Computed values

bare α-quartz SiO2(0001), closed by siloxane bridges, reaction Hf(NEtMe)4 → Hf(NEtMe)3* + NEtMe* (dissociative adsorption), 1.44 nm² cell by r2SCAN+rVV10 (remark: not checked against measurements) -> adsorption energy before reaction (negative if bound) -0.78 eV, reaction energy (from the separated reactants to the product, at the best site found) 2.24 eV
otherwise H-covered Si(001)-2×1, reaction GeH4(g) → GeH3* + H* (dissociative adsorption) at the two atoms of one dimer (bare Si and bare Si), 2.36 nm² cell by HSE06-D3(BJ)//r2SCAN+rVV10 (remark: not checked against measurements) -> adsorption energy before reaction (negative if bound) -0.43 eV, reaction energy (from the separated reactants to the product) -2.59 eV